{"compound": "monoclinic ZrNb₄CrC₆", "space_group": "P2/m", "method": "HSE06 hybrid DFT", "remark": "not the ground state", "density of states within about 0.4 eV of the Fermi energy [states/eV per atom]": 0.233, "spin polarization ratio near the Fermi energy [%]": 6.53, "largest atomic spin magnetic moment [μ_B]": 2.648}